## gas-phase reaction HfCp2Cl2 + cyclo[OSiH2OSiH2] → Hf(OSiH2OSiH2Cl)Cp2Cl, second reactant: a molecular model of a siloxane ring of two Si; surface modeled: silica
ωB97M-V//ωB97X-D3(BJ) results
Eckart tunneling correction factor for the highest transition state at 100 °C: 1
Eckart tunneling correction factor for the highest transition state at 200 °C: 1
Eckart tunneling correction factor for the highest transition state at 300 °C: 1
Eckart tunneling correction factor for the highest transition state at 400 °C: 1